C (Fd-3m), F on C's site, charge -1, C3v symmetry
functional: r2SCAN
bond length F-C (at the defect): 1.327 Å
net spin moment: 2 μB